Simulation summary

- C15 Be₂Cu, Cu-site Pd, 12.5% Pd doping: PBE density of states within about 0.4 eV of the Fermi level 0.173 states/eV per atom
- GeSiCSn (R3m, #160): PBE density of states within about 0.4 eV of the Fermi level 0.058 states/eV per atom